DFT results

We ran DFT-PBEsol on Li2BeSiTe4 in P1, triclinic ((001) in-plane biaxial strain of +4.5%, no out-of-plane cell relaxation) (remark: doubtful) and found that its orientationally averaged effective hole mass (harmonic average) is 0.667 m0.

We ran DFT (r2SCAN) on Hf2Ir2Co2GaAl in P-4m2, tetragonal (ε_biax = -0.8% in the (001) plane) and found that its N(E) within ~0.2 eV of E_F is 0.247 states/eV per atom, its spin polarisation of the electronic states near the Fermi level is 98.93 % and its highest spin magnetic moment among all atomic sites is 1.241 μ_B.

We ran DFT-PBEsol on Y3P2Bi in P-3m1, trigonal (in the unit cell of Y3As2Bi) and found that its N(E) within ~0.4 eV of E_F is 0.279 states/eV per atom.

We ran DFT (r2SCAN) on Li2CuCl3 in I4/mmm, tetragonal and found that its ΔH_f is -1.52 eV per atom.